Calculated properties

Calculations on tetragonal TiVO₄ (space group I4₁md) (under uniaxial strain of -1% in the [100] direction) with PBEsol+DMFT yield a largest lasting moment of a d shell in the paramagnet of 0.939 μB and a largest instantaneous moment of a d shell of 1.548 μB. Calculations on monoclinic Ti₃N₂O (space group C2/m) (constrained to the Ti₃C₂O lattice) with PBEsol+DMFT yield a largest lasting moment of a d shell in the paramagnet of 0.149 μB, a largest instantaneous moment of a d shell of 1.465 μB and a mass enhancement of the quasiparticles of 1.253. With PBEsol+DMFT, we obtain for tetragonal CaFe₂B₂ (space group I4/mmm) (at a pressure of 2 GPa) a largest lasting moment of a d shell in the paramagnet of 0.509 μB, a largest instantaneous moment of a d shell of 1.733 μB and a mass enhancement of the quasiparticles of 1.749. Calculations on MnIr3Al2 (space group P4/mmm) with PBEsol+DMFT (remark: not the ground state) yield a largest lasting moment of a d shell in the paramagnet of 3.749 μB and a largest instantaneous moment of a d shell of 3.884 μB. Calculations on orthorhombic La₂NiSe₄ (space group Fmmm) with PBEsol+DMFT yield a largest lasting moment of a d shell in the paramagnet of 0.547 μB, a largest instantaneous moment of a d shell of 1.080 μB and a mass enhancement of the quasiparticles of 2.789. Calculations on tetragonal BaRhCoSn₂ (space group P4/nmm) with PBEsol+DMFT yield a largest lasting moment of a d shell in the paramagnet of 0.456 μB, a largest instantaneous moment of a d shell of 1.448 μB and a mass enhancement of the quasiparticles of 1.410. With PBEsol+DMFT, we obtain for zinc blende manganese telluride (+0.75% biaxial strain parallel to (111)) a largest lasting moment of a d shell in the paramagnet of 4.261 μB and a largest instantaneous moment of a d shell of 4.318 μB. With PBEsol+DMFT, we obtain for tetragonal Mn₂Rh₅Cu (space group I4/mmm) (at a pressure of 16 GPa) (remark: not the ground state) a largest lasting moment of a d shell in the paramagnet of 2.977 μB and a largest instantaneous moment of a d shell of 3.307 μB.